Q: What does HSE06 give for GaInLi2Te4 (I-42m, No. 121)?
A: The computed band gap is 1.60 eV.

Task: estimate the HSE06 result for Al5AsInSb5 (P3m1, No. 156) ((11-20)-plane biaxial strain: +3%).
Answer: computed band gap 0.81 eV

Q: What does evGW0@r2SCAN give for LiCa2PSe (P4/mmm) (-4.5% biaxial strain in the (001) plane)?
A: The computed band gap is 2.83 eV.

Task: estimate the HSE06 result for hexagonal gallium(III) sulfide ((11-20)-plane biaxial strain: -1%).
Answer: computed band gap 3.01 eV
When unstrained Ga2S3 (Cc) is measured, the band gap is 3.2 eV.

Task: estimate the LDA result for Hf2MoZr (P4/mmm, No. 123).
Answer: computed band gap 0.00 eV

Q: What does AM05 give for α-cristobalite SiO2 (P41212) (+1% uniaxial strain along [001])?
A: The computed band gap is 5.71 eV.
In experiments on unstrained SiO2 (α-quartz, P3121), the band gap is 8.9 eV.

Q: What does HSE06 give for AuCdCsSe2 (Cmme, No. 67) ((001)-plane biaxial strain: -0.75%)?
A: The computed band gap is 2.69 eV.

Q: What does HSE06 give for AgOScSe (P4/nmm, No. 129)?
A: The computed band gap is 1.92 eV.

Task: estimate the HSE06 result for MgTiO3 (Cmc21).
Answer: computed band gap 4.11 eV
Experiment gives MgTiO3 (R-3) a band gap of 3.7 eV (298 K).

Q: What does HSE12s give for Ta4WRu (P4/mmm)?
A: The computed band gap is 0.00 eV.

Task: estimate the r2SCAN result for O4SiSn (I-4, No. 82) (-3.6% [100] uniaxial strain, lateral dimensions fixed).
Answer: computed band gap 3.92 eV

Task: estimate the r2SCAN result for Ge2Si (P3m1, No. 156).
Answer: computed band gap 0.73 eV

Q: What does PBEsol give for K2NaRhI4Br2 (C2/m)?
A: The computed band gap is 1.33 eV.

Task: estimate the HSE06 result for HgCd4SSe4 (R3m) (on the lattice of HgZn4SSe4).
Answer: computed band gap 1.26 eV

Task: estimate the HSE06 result for ScLa (P4/nmm).
Answer: computed band gap 0.00 eV

Q: What does HSE06 give for Ag2AsPSr2 (Amm2, No. 38)?
A: The computed band gap is 0.61 eV.